First-principles data

Mg4P6ON12 in I-43m; HSE06; theoretical minimum direct band gap 5.56 eV
AlNOZn in P41212, No. 92; r2SCANh; theoretical minimum direct band gap 3.96 eV; theoretical density 5.62 g cm⁻³; E_hull (compound itself excluded from the hull) 183 meV/atom
Sr2HfZrN4 in R-3m; HSE06; theoretical minimum direct band gap 1.78 eV; theoretical density 7.26 g cm⁻³; E_hull (compound itself excluded from the hull) 11 meV/atom
Bi7Te10I in P3m1; HSE06; theoretical minimum direct band gap 0.88 eV
Mg2GeTa2O9 in R3c; HSE06; theoretical minimum direct band gap 5.20 eV; theoretical E_g (with SOC) 4.85 eV; theoretical density 7.22 g cm⁻³; E_hull (compound itself excluded from the hull) 103 meV/atom
ThMo6Te6Se2 in R-3; HSE06; theoretical minimum direct band gap 1.18 eV
CuAu-type copper indium diselenide; HSE06; theoretical minimum direct band gap 0.68 eV; vs lab value: CuInSe2 (chalcopyrite, I-42d): band gap = 1.04 eV
Se3Sr in P-421m, No. 113; HSE06; theoretical minimum direct band gap 2.04 eV